Simulation summary

When Y₃CoC₄ (C2/m) (cell parameters taken from Ca₃CoC₄) is calculated with GGA-PBEsol, the DOS near E_F (about ±0.2 eV) is 0.350 states/eV per atom, the Hill shear modulus is 35.39 GPa, the E_VRH is 93.36 GPa, the isotropic Poisson ratio (VRH) is 0.319, the v_L (polycrystal) is 5.050 km/s and the polycrystalline shear wave velocity is 2.604 km/s.

We ran rSCAN on ordered Ta₀.₅Nb₀.₅W (Pmmm) (under biaxial strain of +3% in the (001) plane, other dimensions fixed) and found that its DOS near E_F (about ±0.2 eV) is 0.794 states/eV per atom and its average Fermi velocity is 6.004 10⁵ m/s.